DFT results

Within r²SCAN+rVV10, a freestanding ZrO₂ membrane with (1̄11) faces and 3 cation layers, derived from the monoclinic P21/c polymorph (in-plane lattice relaxed, with areas as cut, bare) (remark: not checked against measurements) is found to have a layer-resolved ECoN averaged over both slab faces, cation layer 1 from the surface of 5.9 and a layer-resolved ECoN averaged over both slab faces, cation layer 2 from the surface of 6.8.

a freestanding (001)-oriented tetragonal HfO₂ (P42/nmc) thin film with a thickness of 6 cation layers (indexed on a 3.6 × 3.6 × 5.2 Å cell, with 4 H2O taken up on each face per 25 Å² cell) was studied in r²SCAN+rVV10 (remark: not checked against measurements; the film left that phase as it relaxed, and what it became depends on the search; some molecules are loosely bound and turn easily; sensitive to the arrangement of H), where its CN_eff (cation layer 1 from the higher-E_vac side) equals 6.8, its CN_eff (cation layer 2 from the higher-E_vac side) equals 6.8, its CN_eff (cation layer 3 from the higher-E_vac side) equals 6.8, its CN_eff (cation layer 4 from the higher-E_vac side) equals 6.8, its CN_eff (cation layer 5 from the higher-E_vac side) equals 6.8 and its CN_eff (cation layer 6 from the higher-E_vac side) equals 6.8.